At the r2SCAN level, N bound to the C vacancy in Ta<sub>2</sub>AlC (P6<sub>3</sub>/mmc) (N next to 6 Ta) shows a closest N-Ta contact of 2.18 angstrom and a d(N–V_C) with the vacancy at the nearest ideal C site of 0.00 angstrom. According to r2SCAN, N trapped at a vacancy in Ta (Im-3m) (N next to 6 Ta) has a closest N-Ta contact of 2.06 angstrom, a d(N–nearest occupied ideal Ta site) of 1.58 angstrom and a distance from N to the nearest Ta vacancy of 4.0 angstrom.